Calculated properties

r2SCAN+D3(BJ) run on tetragonal pentaerythritol (C5H12O4), under an applied pressure of 4 GPa finished: hole effective mass (harmonic mean over directions) = 2.120 m_0
GLLB-SC run on α-SnSe, [010]–[001] shear strain: +3.38% finished: hole effective mass (harmonic mean over directions) = 0.343 m_0; vs experiment: unstrained SnSe (orthorhombic, distorted NaCl, Pnma): hole mass = 0.15 m_e
non-SCC DFTB+LJ (tight binding) run on C46H54Si2 [P-1, No. 2], under an applied pressure of 2 GPa (remark: doubtful) finished: hole effective mass (harmonic mean over directions) = 4.141 m_0
LAK run on Ga3AlSb4 [Cm] finished: hole effective mass (harmonic mean over directions) = 0.080 m_0
PBEsol run on Al4BaSe7 [C2/c, No. 15] (remark: doubtful) finished: hole effective mass (harmonic mean over directions) = 0.844 m_0
HLE16 run on PdRuHf2As2 [I-42d, No. 122] finished: hole effective mass (harmonic mean over directions) = 0.270 m_0
PBEsol run on Sr3Ta2O8 [R-3m], +2% uniaxial strain along [1-100] (remark: doubtful: the cells may differ in a second way, such as a distortion that only some of them made, so their differences needn't come from the stated change) finished: hole effective mass (harmonic mean over directions) = 2.569 m_0, E_strained − E_unstrained = -0.884 meV per atom, axial stress under uniaxial loading (tensile positive) = 0.403 GPa
rVV10 run on C7H7NO2S4 [P21/c, No. 14], under an applied pressure of 2 GPa (remark: doubtful) finished: hole effective mass (harmonic mean over directions) = 4.585 m_0
revTPSS run on Ga3InAlN5 [R3m] (remark: doubtful) finished: hole effective mass (harmonic mean over directions) = 0.702 m_0
revTPSS run on beta-PbO (remark: doubtful) finished: hole effective mass (harmonic mean over directions) = 2.146 m_0
WC run on rock-salt AlN, -3% axial strain in the [110] direction finished: hole effective mass (harmonic mean over directions) = 0.591 m_0
HSE06 run on CsHBr2 [I4/mcm], +0.75% shear strain between [110] and [001] (remark: doubtful) finished: hole effective mass (harmonic mean over directions) = 1.429 m_0